Calculated properties

When the reaction OH* + EtSH → SEt* + H2O (surface group's replacement) on amorphous SiO2 with 4.1 OH groups per square nanometer (1.45 nm² cell) is calculated with r²SCAN+rVV10 (remark: not checked against measurements; one patch of a glass that a learned potential made), the adsorption energy before reaction (negative if bound) is -0.76 eV, the reaction energy (from the separated reactants to the separated products) is 0.69 eV, the reaction energy (from the separated reactants to the separated products, at the best site found) is 0.39 eV, the reaction energy (from the separated reactants to the adsorbed products, before desorption) is 0.25 eV and the desorption energy of the gaseous product is 0.44 eV. When an O atom (bonded to 2 In and 1 Zn; 3.27 Å from the defect) at an O vacancy holding two H (charge 0; as two H on metals; the missing O was bonded to 2 In and 1 Ga; nearest metals In at 2.0 Å, Ga at 2.0 Å, In at 2.9 Å, Ga at 3.6 Å and Ga at 3.9 Å) in InGaZnO4 with an amorphous structure is calculated with DFT-r2SCAN (remark: such values missed their lab check; a learned potential made the glass; includes a lasting rearrangement of the glass), the quadrupole coupling C_Q of ¹⁷O is 4.99 MHz and the field-gradient asymmetry η is 0.46.